one Co adatom at the triangular-microfaceted B step of the Au(111) surface was studied in r2SCAN+rVV10, where its nearest-neighbor Au distance at the step foot equals 2.49 angstrom, its Bader net atomic charge at the bottom of the step equals 0.57 e and its size of the Hirshfeld local spin moment at the step foot equals 2.14 μ_B.